First-principles data

crystal & space group & method & result \\
\hline
Co$_{2}$Zr$_{8}$C & C2/m, #12 & r2SCAN meta-GGA & bandwidth of hyperbolic dispersion 0.00 eV; mean imaginary part of the interband dielectric function from 800 to 2500 nm 45 \\
Zn$_{2}$CaSr$_{2}$Ge$_{2}$ & R$\bar{3}$m, #166 & r2SCAN+rVV10 & interband part of Im ε(ω) at a photon energy of 0.5 eV 23; interband part of Im ε(ω) at a photon energy of 0.75 eV 18; interband part of Im ε(ω) at a photon energy of 1 eV 14; interband part of Im ε(ω) at a photon energy of 1.25 eV 14; interband part of Im ε(ω) at a photon energy of 1.5 eV 13; interband part of Im ε(ω) at a photon energy of 2 eV 13 \\
PbSr$_{5}$S$_{6}$ & C2/m, #12 & r2SCAN + SOC & VB spin splitting 0.00 meV; linear spin-splitting coefficient for holes 0.00 eV Å; spin-orbit-induced spin splitting in the conduction band 0.00 meV; conduction band spin splitting parameter α$_{c}$ 0.00 eV Å \\
CuIr$_{2}$Zr$_{3}$ & Cmmm, #65 & r2SCAN meta-GGA & minimum zirconium–copper bond distance d$_{min}$ 2.76 Å; minimum zirconium–iridium bond distance d$_{min}$ 2.82 Å \\
AuPd$_{5}$Ba$_{8}$ & I$\bar{4}$, #82 & r2SCAN meta-GGA & density of states at the Fermi energy 0.66 per eV per atom \\
Rh$_{2}$Ru & C2/m, #12 & r2SCAN meta-GGA & ΔH$_{f}$ 0.02 eV atom⁻¹ \\
InSc$_{2}$Y & P4/mmm, #123 & r2SCAN meta-GGA & interband part of Im ε(ω) at a photon energy of 0.5 eV 53; interband part of Im ε(ω) at a photon energy of 0.75 eV 36; interband part of Im ε(ω) at a photon energy of 1 eV 31; interband part of Im ε(ω) at a photon energy of 1.25 eV 32; interband part of Im ε(ω) at a photon energy of 1.5 eV 26; interband part of Im ε(ω) at a photon energy of 2 eV 13 \\
ScLiCl$_{4}$ & P2/m, #10 & r2SCAN+rVV10 shifted to the HSE06 gap & long-wavelength refractive index 1.81; high-frequency dielectric constant 3.29; real refractive index (589 nm) 1.85; optical anisotropy Δn in the long-wavelength limit 0.088; birefringence at 589 nm 0.100; Abbe number 31 \\